With ωB97M-V/SMD//B3LYP-D4, we obtain for the aqueous cleavage of the Si-H bond of Si(OSiH3)3-H (a cluster model of silicon's native oxide) by two HF (3 further explicit waters, etchant at 1 mol/L, its parts already together, associative path) (remark: this method missed its lab check) a G_rel of the reactant complex (RC) at 25 °C, with the infinitely separated reactants set to zero of 42.6 kJ/mol, a ΔG‡(TS1) relative to separated reactants (Si–F formation + 2 H transfers, 25 °C) of 68.4 kJ/mol, a Gibbs free energy change for forming the intermediate adduct from the separated reactants at 25 °C of 59.7 kJ/mol, a Gibbs free energy of TS2 (Si–H cleavage and 2 H transfers) relative to the separated reactants at 25 °C of 91.5 kJ/mol and a product-complex free energy at 25 °C, referenced to the free reactants of -60.2 kJ/mol.